Simulation summary

the (010) 180° domain wall in orthorhombic Pca21 Hf0.750Ti0.250O2 (with the tetragonal pattern reversed and the polar layers in register, which is locally Pbca, one random arrangement of 168 sites) was studied in HSE06 on r2SCAN+rVV10 geometries (remark: not checked against measurements), where its domain-wall energy equals 29 mJ/m² and its mean barrier for the wall to move one step, held flat (with oxygen crossing the cation plane) equals 272 mJ/m².

Within PW6B95-D3(BJ)//ωB97X-D3(BJ), the product complex of the gas-phase ligand exchange Ti(N(CH3)2)4 + AlH(CH3)2 → TiH(N(CH3)2)3 + Al(N(CH3)2)(CH3)2 (singlet) (remark: not checked against measurements) is found to have a relative enthalpy at 298 K (vs. separated reactants) of -143.5 kJ/mol.

Within RPBE//rev-vdW-DF2, the O-transfer step from adsorbed MoO2Cl2 to the Mo(110) surface, MoO2Cl2* → MoOCl2* + O* (remark: the saddle has no imaginary mode on a rigid slab; it probably has a faster way to split; further bonds break past the saddle) is found to have a reaction barrier measured from the adsorbed reactant of 0.07 eV and a saddle-point energy with respect to the gaseous reactant of -2.80 eV.

scission of surface-bound Si2H6 to 2 surface SiH3 on the silicon-terminated (112) facet of tetragonal WSi2 was studied in r2SCAN+rVV10//rev-vdW-DF2 (remark: the same calculation in rev-vdW-DF2 missed its lab check), where its reaction barrier measured from the adsorbed reactant equals 0.49 eV and its saddle-point energy with respect to the gaseous reactant equals 0.11 eV.

Within RPBE on r2SCAN geometries, vacancy-mediated ruthenium diffusion in TiC (Fm-3m) (on C's site, paired with a vacancy of C) (remark: the same calculation in r2SCAN missed its lab check) is found to have an activation energy for diffusion with a frozen-in vacancy concentration of 1.68 eV.

A hydrogen interstitial defect (H_i) in β-Si3N4 (charge -1, atom: N with 3 Si at 1.68 to 1.74 Å, 2.1 Å from the defect) was studied in PBEsol ΔSCF on r2SCAN geometries (remark: such values missed their lab check), where its N 1s BE shift referenced to the same crystallographic site in the pristine host equals -1.18 eV and its N 1s BE shift referenced to the mean over N sites in the pristine host equals -1.08 eV.

Within scalar-relativistic PBE0, a single gas-phase pair of neutral K and La atoms (lowest electronic state found, spin-unrestricted) (remark: unlike r2SCAN's) is found to have a number of unpaired electrons (nα − nβ) at r = 0.35 Å of 4, a number of unpaired electrons (nα − nβ) at r = 0.4 Å of 2 and a number of unpaired electrons (nα − nβ) at r = 1.5 Å of 2.

an As DB [one Al, one Ga, one In back-bonded] near the Al2O3/As-terminated In0.5Ga0.5As(001) interface (1.0 Å into the In0.5Ga0.5As from interface 2, the lower As-terminated (001) face of In0.5Ga0.5As against Al2O3, total charge +1, reaction: As-H → bare As + H in a nearby bond) was studied in HISS (remark: one path at one site in one model; the bonds that change differ from those named; an end point may not be fully relaxed; the products have a lower arrangement; not checked against measurements), where its energy of the final state relative to the neutral passivated site alone and a hole at the valence edge of In0.5Ga0.5As equals 0.71 eV.

Within a collision-limit estimate on PBE0-D3(BJ), the gas-phase reaction [Hf(NHMe)4]2 → 2 Hf(NHMe)4 (remark: not checked against measurements) is found to have an upper-bound log10 k(p→∞) at 200 °C, with k in s⁻¹ of 5.5, an upper-bound log10 k(p→∞) at 300 °C, with k in s⁻¹ of 8.4 and an upper-bound log10 k(p→∞) at 400 °C, with k in s⁻¹ of 10.3.

SiBr2Cl2* → SiBr2Cl* + Cl* on the Si/Ti-terminated C54-TiSi2(131) surface (lattice parameters a < b < c) was studied in RPBE//rev-vdW-DF2 (remark: not checked against measurements), where its ΔE_rxn (species adsorbed separately) equals -2.46 eV.

Within CCSD(T)//ωB97X-D3(BJ), the gas-phase dissociative ionization e⁻ + MoCl(PMe3) → MoCl⁺ + PMe3 + 2 e⁻ (remark: not checked against measurements) is found to have a reaction threshold energy from thermochemistry at 0 K of 9.86 eV.

Within r2SCAN on r2SCAN+rVV10 geometries, a substrate-free ZrO2 film with a thickness of 6 cation layers, cut parallel to the (001) plane of the polar Pca21 crystal (polar axis c, 1×2 cell, with 2 × (OH⁻ added on the positive face and H⁺ added on the negative face), doped with 1 Al for Zr and 1 interstitial H per 53 Å² cell, dopants in the middle layers) (remark: not checked against measurements; sensitive to the arrangement of H; its sign can depend on which middle layer the dopants took) is found to have a vacuum-level step change ΔΔE_vac (doped minus undoped, positive minus negative side of the polarisation) of 0.14 eV.

Within r2SCAN, a Zn atom (bonded to 5 O at 1.98 to 2.30 Å) in amorphous Ga-Zn-O with Ga:Zn = 1:2 (defect-free, quenched sample 1) (remark: such values missed their lab check; a learned potential made the glass; the sign means little, as η is near 1) is found to have a ⁶⁷Zn quadrupolar coupling constant C_Q of -14.6 MHz and a quadrupolar asymmetry parameter ηQ of 0.92.

the gas-phase dissociative electron attachment e⁻ + TaH2Cl2 → TaHCl2 + H⁻ was studied in PBE0-D3(BJ)//ωB97X-D3(BJ) (remark: not checked against measurements), where its reaction threshold energy from thermochemistry at 0 K equals 2.29 eV.

Within DD-PBE0 on r2SCAN+rVV10 geometries, rutile TiO2 with 1 Sc for Ti and 1 P for Ti in 8 formula units (lowest arrangement found, stress-free, space group Cm) (remark: not checked against measurements) is found to have a calculated energy gap of 3.49 eV.

Within HSE06 (partly with r2SCAN force constants) + T-matrix and Boltzmann transport, zinc on the gallium site (ZnGa) in corundum-type Ga2O3 (charge -1, no free-carrier scattering, 1e20 defects/cm³, averaged over directions) (remark: the same calculation in r2SCAN missed its lab check on dopants that give free carriers; the defect's scattering is probably a little low) is found to have a relative decrease in lattice thermal conductivity κL at 300 K of 2.3 % and an extra thermal resistivity at T = 300 K of 1.6 m K/kW.

Within ωB97X-D3(BJ), the gas-phase protolysis AlF3 + HCOOH → Al(HCOO)F2 + HF is found to have a ΔS‡(298 K, 1 bar) relative to separated reactants on the singlet surface of -158.1 J/(mol K) and a ΔZPE‡ (singlet, relative to separated reactants) of 1.2 kJ/mol.

Within LAK on r2SCAN geometries, a Zn atom (neighbours O at 1.90, 1.90, 1.97 and 2.12 Å; nearest metal Zn at 2.78 Å; 4.67 Å from the defect) at an O vacancy (charge +1; the missing O was bonded to 2 Ga and 1 Zn; nearest metals Ga at 2.3 Å, Zn at 2.7 Å, Ga at 3.2 Å, Ga at 3.3 Å and Zn at 3.5 Å) in non-crystalline InGaZnO4 (remark: not checked against measurements; a learned potential made the glass; the isotropic part lacks core polarization; this form is never the stable one in HSE06) is found to have an isotropic ⁶⁷Zn hyperfine coupling constant of -15.1 MHz, a smallest-magnitude principal value of the ⁶⁷Zn hyperfine tensor of -14.0 MHz, a principal ⁶⁷Zn hyperfine coupling constant of intermediate magnitude of -14.5 MHz and a principal value of A(⁶⁷Zn) with the largest magnitude of -16.8 MHz.

C6H6 adsorbed on amorphous Al2O3 with 7.2 OH per nm² (1.11 nm² cell) was studied in r2SCAN+rVV10 (remark: not checked against measurements; includes a surface proton's move; one patch of a glass that a learned potential made; the slab has a lower form), where its ΔE_ads for the molecularly adsorbed state (negative = stable) equals -0.68 eV.

gas-phase negative ion formation via e⁻ + IrOCl → IrO⁻ + Cl was studied in r2SCAN-D4//ωB97X-D3(BJ) (remark: not checked against measurements), where its reaction threshold energy from thermochemistry at 0 K equals 2.10 eV.

Within ωB97M-V//r2SCAN+rVV10, the reaction In* + 3 CH3SH(g) → In vacancy holding 3 H + In(SCH3)3(g) at a top In atom (originally bonded to 5 O) on bare bixbyite-type In2O3(111) (1.78 nm² cell) (remark: r2SCAN+rVV10 missed its lab check on which materials etch) is found to have an energy change of the overall reaction per etched atom of -0.41 eV.

Within HSE06 on r2SCAN geometries, Ag on Zn's site at the I2 stacking fault on (0001) in ZnO (P6_3mc) (charge -1) (remark: not checked against measurements) is found to have a dopant segregation energy at the site closest to the fault plane, taken from the side of the polar fault with the lower dopant energy, negative values meaning segregation is favored of -0.021 eV and a minimum segregation energy over sites near the planar fault, for the side of the polar fault on which the defect has the lower energy, negative if bound to the fault of -0.029 eV.

A hydrogen interstitial defect (H_i) in monoclinic HfO2 (P2_1/c) (charge 0, spin 1/2, about C1 symmetry, nucleus: O with 3 Hf at 2.04 to 2.14 Å and 1 H at 2.20 Å, 2.2 Å from the atom with the most spin) was studied in PBEsol on HSE06 geometries (remark: this charge is never the stable one), where its Fermi contact hyperfine coupling a_iso of ¹⁷O equals -14.4 MHz, its ¹⁷O anisotropic hfi parameter (A∥ − a)/2 equals -11.0 MHz and its site spin magnetisation (Voronoi-cell integration) equals 0.069 electrons.

Within r2SCAN+rVV10, wurtzite Al0.75Sc0.25N with 8.33% Ga on the cation sublattice ((0001) film at -1% biaxial strain, one quasi-random Al32Sc12Ga4N48 cell) is found to have a crystal volume per cation-sublattice site of 22.38 Å^3, a c/a ratio of 1.590, a mean wurtzite u value of 0.3852 and a half the trace of the in-plane stress tensor (tensile positive) of -3.6 GPa.

Within ωB97M-V//ωB97X-D3(BJ), gaseous InH2 (name: indium dihydride) (remark: not checked against measurements) is found to have a vertical ionisation energy (VIE) of 7.60 eV, an adiabatic IP of 6.66 eV, an EA_v of 0.92 eV, an adiabatic EA of 1.36 eV and an anion vertical detachment energy of 1.68 eV.

Within transition-state theory on r2SCAN+rVV10, the reaction Ru(cymene)(chd) → RuC16H20* + H* + H* (in which further bonds part too; Ru(cymene)(chd) = (1,3-cyclohexadiene)(p-cymene)ruthenium) on bare W(110) (1.13 nm² cell, gas at 10 Pa) (remark: this method missed its lab check on sticking probabilities; from a constrained structure, not a true saddle; with estimated vibrations) is found to have a log10 of the reactive sticking probability at 250 °C of 0.0.

a N-site vacancy defect within a 180° ferroelectric domain wall lying in the (21-30) plane of wurtzite AlN (an IDB* with a kink every 2½ cells, whose step moves those kinks, at -2% biaxial strain across the polar axis, charge +1, one defect per 81 Å² of wall) was studied in PBEsol on r2SCAN+rVV10 geometries (remark: not checked against measurements; uncorrected for its images' field, which can attract the wall), where its binding energy between defect and domain wall, Eb > 0 for attraction equals 0.253 eV and its magnitude of the energy change of the defect from one domain to the other equals 0.000 eV.

the gas-phase reaction TeH(OEt) → TeH + OEt was studied in a collision-limit estimate on CCSD(T)//PBE0-D3(BJ) (remark: not checked against measurements; spin-orbit coupling is treated only roughly), where its upper-bound log10 k(p→∞) at 200 °C, with k in s⁻¹ equals -4.9, its upper-bound log10 k(p→∞) at 300 °C, with k in s⁻¹ equals -1.0 and its upper-bound log10 k(p→∞) at 400 °C, with k in s⁻¹ equals 1.8.

Within r2SCAN, diffusion of interstitial aluminum in MoSi2 (I4/mmm) (remark: not checked against measurements; may not be converged with the cell's size) is found to have a solution energy at the highest saddle point, relative to bulk Al of 6.00 eV.

Within LAK + defect scattering theory, iridium on a lattice site (IrRu) in Ru (P6_3/mmc) (remark: spin-orbit coupling would change it) is found to have an orientationally averaged specific residual resistivity (dilute limit) of 0.146 μΩ cm per at.%.

Within r2SCAN+rVV10, the 180° DW on (10-10) in wurtzite-type Al0.833Zn0.083Ti0.083N (the zigzag inversion boundary IDB*, one random arrangement of 216 sites) (remark: not checked against measurements) is found to have a domain-wall energy of 235 mJ/m² and a mean domain-wall motion barrier (rigid planar wall, one step) of 395 mJ/m².

a single Cu adatom on Cu(100) with Au in a quarter of its top layer was studied in PBEsol (remark: the same calculation in r2SCAN+rVV10 missed its lab check on metal adatoms; the added element's arrangement is assumed), where its Eb of the adatom relative to the free atom (negative = bound) equals -3.261 eV.